Calculated properties

Q: What does r2SCAN+rVV10 give for a neutral P atom on C's site in hydrogen-covered (11-20) surface of 4H-SiC (periodic cell with a 1.07 nm² cross section) (remark: charges from the smooth valence density)?
A: The Bader charge of the P atom (in the top atomic layer) is -1.05 e, the Bader charge of the P atom (in the second atomic layer) is -1.88 e, the Bader charge of the P atom (in the third atomic layer) is -2.00 e, the Bader charge of the P atom (in the fourth atomic layer) is -2.01 e, the Bader charge of the P atom (in the fifth atomic layer) is -2.01 e and the Bader charge of the P atom (in the top atomic layer, without that site's H) is -1.69 e.